Calculated properties

[PET-OMat-S (machine-learned potential)] ordered Sn₀.₅Ge₀.₅O [P4/nmm, tetragonal], point defect Ge_{Sn}⁰, relative to the pure elements, supercell of 32 atoms (remark: doubtful: it includes the strain energy of another functional's geometry): formation energy = 0.34 eV
[DFT (r2SCAN)] ScCd₃ [P6₃/mmc, hexagonal], point defect V_{Sc}⁰, in the cadmium-rich limit, using a cell of 24 atoms: formation energy = 0.48 eV
[DFT-PBEsol] ordered AlP₀.₅As₀.₅ [Cm, monoclinic], point defect V_{Al}⁰ (site 1 of 6), relative to the pure elements, supercell of 48 atoms: formation energy = 4.78 eV
[MACE-MPA-0 (machine-learned potential)] ordered Ge₁.₅SnSi₀.₅N₄ [Pm, monoclinic], point defect Hᵢ⁰, relative to the pure elements, supercell of 28 atoms: formation energy = -0.34 eV
[PET-MAD-S 1.6+D3(BJ) (machine-learned potential)] ordered InAs₀.₅Sb₀.₅ [P4̄m2, tetragonal], point defect V_{As}⁰, relative to the pure elements, supercell of 32 atoms: formation energy = 2.61 eV
[DFT (LDA)] TiVO₄ [Cmmm, orthorhombic], neutral vanadium on the Ti site, relative to the pure elements, supercell of 24 atoms (remark: doubtful: it includes the strain energy of another functional's geometry): formation energy = 2.00 eV
[PET-OMat-S (machine-learned potential)] Ga₃AsSb₂ [I4̄m2, tetragonal], point defect V_{Ga}⁰ (next to 4 Sb), relative to the pure elements, supercell of 30 atoms: formation energy = 1.81 eV
[MACE-MPA-0+D3(BJ) (machine-learned potential)] stannite Cu2CdSnS4 [I-42m], neutral Sn interstitial, 32-atom cell, from the pure elements: formation energy = 2.12 eV
[DFT (r2SCAN)] GeSb2Te4 [R-3m], neutral Sb vacancy, 28-atom cell, from the pure elements: formation energy = 0.42 eV
[DFT (r2SCAN)] InCu₇O₄ [C2/m, monoclinic], point defect V_{O}⁰ (3-fold site), relative to the pure elements, supercell of 24 atoms: formation energy = 2.52 eV
[r2SCAN+D4] orthorhombic SiSe₂, point defect Se_{Si}⁰, in the silicon-rich limit, using a cell of 36 atoms (remark: doubtful: it includes the strain energy of another functional's geometry): formation energy = 3.86 eV
[DFT (LDA)] NbTi3O8 [Pmm2], neutral O vacancy (site 5 of 6), 24-atom cell, from the pure elements (remark: doubtful: it includes the strain energy of another functional's geometry): formation energy = 6.13 eV
[PET-OMat-S (machine-learned potential)] ordered In₀.₂₅Ga₀.₃₇₅Al₀.₃₇₅N [Pm, monoclinic], point defect Al_{Ga}⁰ (site 1 of 3), relative to the pure elements, supercell of 32 atoms: formation energy = -1.77 eV
[PET-OMat-S (machine-learned potential)] epsilon-FeSi [P2₁3, cubic], point defect V_{Fe}⁰, in the iron-rich limit, using a cell of 32 atoms: formation energy = 1.39 eV
[MACE-MPA-0 (machine-learned potential)] MnS₂ [Pa3̄, cubic], point defect V_{S}⁰, in the manganese-rich limit, using a cell of 24 atoms: formation energy = 1.13 eV
[DFT-PBEsol] CdSnF₆ [R3̄, rhombohedral], point defect Sn_{Cd}⁰, relative to the pure elements, supercell of 32 atoms (remark: doubtful: it includes the strain energy of another functional's geometry): formation energy = -0.25 eV
[DFT-PBE] HfTi₂N₃ [P3̄m1, trigonal], point defect V_{N}⁰ (next to 6 Ti), relative to the pure elements, supercell of 24 atoms: formation energy = 2.68 eV
[rVV10] ordered MoSe₀.₇₅Te₁.₂₅ [Cm, monoclinic], point defect V_{Se}⁰ (site 2 of 3), relative to the pure elements, supercell of 24 atoms: formation energy = 3.02 eV
[DFT (r2SCAN)] ordered Ga₀.₄Al₀.₆Sb [Cm, monoclinic], point defect V_{Al}⁰ (site 1 of 3), relative to the pure elements, supercell of 30 atoms: formation energy = 2.76 eV
[PW91] TaWCSi [P1̄, triclinic], point defect W_{Si}⁰, (001) biaxial strain ε = +1.2% (indexed on the ordered crystal's axes), 24 atoms per cell, elemental reference states (remark: doubtful: it includes the strain energy of another functional's geometry): formation energy = 2.35 eV
[DFT (r2SCAN)] ordered Ta₀.₅Nb₀.₅C [R3̄m, rhombohedral], point defect Ta_{Nb}⁰, relative to the pure elements, supercell of 28 atoms: formation energy = -0.10 eV
[SevenNet-l3i5 (machine-learned potential)] ZrSiC₂ [R3m, rhombohedral], point defect Oᵢ⁰, relative to the pure elements, supercell of 64 atoms: formation energy = -2.42 eV
[DFT-PBE] InGaPAs [I212121], neutral P-on-Ga antisite, 32-atom cell, from the pure elements: formation energy = 2.19 eV
[SevenNet-0 (machine-learned potential)] Ge₃N₄ [I4̄3d, cubic], point defect Fᵢ⁰, in the nitrogen-rich limit, using a cell of 28 atoms: formation energy = 1.28 eV